Computed values

- tetragonal SrTiO3 (I4/mcm), Zn on Ti's site, charge -1, spin 1/2, about C1 symmetry, nucleus: Sr with 12 O at 2.51 to 2.97 Å, 2.51 Å from the atom with the most spin: r²SCAN on HSE06 geometries (remark: this charge is never the stable one; some of the distortion may be the host's own; the isotropic part lacks core polarization) isotropic ⁸⁷Sr hyperfine coupling a 4.84 MHz, axial ⁸⁷Sr hyperfine coupling b (A∥ = a + 2b) -0.29 MHz